First-principles data

At the r²SCAN+U level, NiCr3Ru4(BO3)8 in R-3 shows a formation energy from the elements of -2.11 eV/atom. At the r²SCAN+rVV10 level, Na4Ag2SnCl8 in I4/mmm shows a formation energy from the elements of -1.54 eV/atom. According to r²SCAN, Y3CoSi4 in P-62c has a formation energy from the elements of -0.66 eV/atom. According to r²SCAN, W9Si in P4/nmm (treated as non-magnetic) has a formation energy from the elements of -0.05 eV/atom. At the HSE level, Cu2Ga2Si3P4S4 in P-4 shows a formation energy from the elements of -0.49 eV/atom. At the r²SCAN level, La3Cu3Sn2Se2 in I213 shows a formation energy from the elements of -0.94 eV/atom. According to r²SCAN, AcCu2P2 in Pnma (treated as non-magnetic) has a formation energy from the elements of -0.85 eV/atom. At the HSE level, chalcopyrite copper gallium sulfide shows a formation energy from the elements of -0.73 eV/atom. According to r²SCAN, LaMgAl3C2N2 in C2/m has a formation energy from the elements of -0.81 eV/atom. According to r²SCAN, V5Ge3 in P6_3/mcm has a formation energy from the elements of -0.38 eV/atom. In experiments on V5Ge3 (tetragonal, I4/mcm), the formation enthalpy is -331.8 kJ/mol (298 K). According to r²SCAN, Ni10Ir5OsTe32 in C2/m has a formation energy from the elements of -0.24 eV/atom. At the r²SCAN+rVV10 level, 3R-indium monoselenide shows a formation energy from the elements of -0.65 eV/atom. Measurements on it find a formation enthalpy of -118 kJ/mol, or -0.6115 eV/atom (rhombohedral, 298 K). At the HSE level, cadmium hafnate in R-3 shows a formation energy from the elements of -2.59 eV/atom. At the r²SCAN level, Au4Ge3P5 in P1 shows a formation energy from the elements of -0.14 eV/atom. At the r²SCAN+rVV10 level, Rb2Co3Ni6In6Sn5 in R-3m shows a formation energy from the elements of -0.17 eV/atom. At the r²SCAN level, Y16HfN19 in P4mm shows a formation energy from the elements of -1.82 eV/atom.